r²SCAN+D3(BJ) run on Mo3W2Se10 in No. 8 finished: formation energy = -0.70 eV per atom
DFT (PBEsol) run on MgBa2AsSb in No. 36 finished: volume = 34.0 Å³ per atom
hybrid DFT (HSE06) run on Pd4Mo4V3Ti in No. 107 finished: formation energy = -0.28 eV per atom
DFT (r2SCAN) run on Ni5PdPt4(101) surface in No. 123, film 10.6 angstroms in thickness finished: density of states within about 0.2 eV of the Fermi level = 0.818 states/eV per atom, spin polarisation near the Fermi level = -49.74 %, largest spin moment on one atom = 1.151 μB
rev-vdW-DF2 run on AgSr4(001) surface in No. 87, film 8.1 angstroms in thickness finished: work function = 2.68 eV
DFT (PBEsol) run on Zn2Cu3Mg, thin (10-10)-oriented layer, approximately 11 Å thick, with Pt on the outermost Cu sites finished: density of states within about 0.2 eV of the Fermi level = 0.333 states/eV per atom
DFT (LDA) run on BiMg8(100) surface in No. 139, film 9.7 angstroms in thickness (remark: doubtful: it includes the strain energy of another functional's geometry) finished: surface energy = 0.76 J/m²
DFT (PBEsol) run on Y8RuCu2, (110) film, about 10 Å thick (on the ordered crystal's own axes) finished: lattice constant a = 6.615 Å, lattice constant b = 8.868 Å, mean distance to the nearest neighbour = 2.735 Å, height between the outermost atoms = 8.977 Å
WC run on HgK2Cl4(010) surface in No. 12, film 8.3 angstroms in thickness finished: calculated band gap = 3.04 eV
DFT (PBEsol) run on Mg14SiSb in No. 187, V_Mg⁰ center (next to 12 Mg), cell size N_atoms = 32 finished: density of states within about 0.4 eV of the Fermi level = 0.395 states/eV per atom
DFT (r2SCAN) run on In2Al3GaAs4Sb2 in P1 finished: density = 4.802 g/cm³, mean distance to the nearest neighbour = 2.518 Å, lattice constant a = 7.288 Å, lattice constant b = 7.318 Å, lattice constant c = 7.324 Å, mean distance from Al to its 4 nearest neighbours = 2.538 Å
HISS run on CrWN2 in R3m (remark: not the ground state) finished: calculated band gap = 0.00 eV